First-principles data

compound  symmetry  case  theory  remark  surface energy per unit area [J/m²]
In2BiTe3  P-3m1  (10-10) surface, 15.3 Å film  PBE  doubtful: it includes the strain energy of another functional's geometry  0.25
rutile MgF2  P42/mnm  (001) surface, 7.5 Å film  r2SCAN  -  1.21
HfTi2N2O  I4mm  (110) surface, slab thickness = 6.5 Å  SevenNet-0 (machine-learned potential)  -  1.18
MoP  P-6m2  (11-20) surface, 6.4 Å film  revPBE  doubtful: it includes the strain energy of another functional's geometry  2.25
intermetallic CoNi3  P63/mmc  (0001) surface, slab thickness = 4.0 Å  LDA  doubtful: it includes the strain energy of another functional's geometry  2.79
NiAs-type CrSb  -  (11-20) surface, slab thickness = 4.0 Å  PBE  -  0.74
TiTaCN  R3m  (11-20) surface, slab thickness = 7.7 Å  SevenNet-0 (machine-learned potential)  -  2.42
BaSrSi4  I-4m2  (100) surface, 4.5 Å film  WC  doubtful: it includes the strain energy of another functional's geometry  0.93
gallium aluminum phosphide (GaAlP2)  R3m  (11-20) surface, slab thickness = 3.9 Å  LAK  doubtful: it includes the strain energy of another functional's geometry  0.77
corundum-type In2O3  -  (0001) surface, slab thickness = 7.4 Å  MACE-MPA-0 (machine-learned potential)  -  1.07
intermetallic V2FePd  P4/mmm  (110) surface, slab thickness = 7.6 Å  PBEsol  doubtful: it includes the strain energy of another functional's geometry  2.61
rock-salt HfN  -  (001) surface, slab thickness = 11.3 Å  PW91  doubtful: it includes the strain energy of another functional's geometry  1.46